First-principles data

[r2SCAN+rVV10] tetragonal FrLiI2 (space group P4/nmm): electron density of states mass = 0.31 m_e, effective density of conduction states at 300 K = 4.4e+18 per cm³, distance to the next conduction band = 0.16 eV, hole mass = 0.66 m_e, hole density of states mass = 3.3 m_e, effective density of valence states at 300 K = 1.5e+20 per cm³
[r2SCAN+U+rVV10] tetragonal Rb2VBr4Cl2 (space group I4/mmm): electron density of states mass = 3.9 m_e, effective density of conduction states at 300 K = 1.9e+20 per cm³, distance to the next conduction band of its spin = 0.04 eV, hole mass = 1.3 m_e, hole density of states mass = 2.2 m_e, effective density of valence states at 300 K = 8.2e+19 per cm³
[DFT-r2SCAN] rhombohedral AgVCl6 (space group R-3): electron density of states mass = 3.1 m_e, effective density of conduction states at 300 K = 1.4e+20 per cm³, distance to the next conduction band = 0.10 eV, hole mass = 2.3 m_e, hole density of states mass = 5.7 m_e, effective density of valence states at 300 K = 3.4e+20 per cm³
[r2SCAN+rVV10] monoclinic RbAgHfSeS2 (space group P21/m): electron density of states mass = 1.0 m_e, effective density of conduction states at 300 K = 2.6e+19 per cm³, distance to the next conduction band = 0.30 eV, hole mass = 0.96 m_e, hole density of states mass = 1.6 m_e, effective density of valence states at 300 K = 5.2e+19 per cm³